Simulation summary

According to r2SCAN, Y3RuO7 (C2221) has a conduction-band effective mass along c of 0.59 m₀, a me*[010] of 2.6 m₀ and an electron effective mass along a of 7.3 m₀.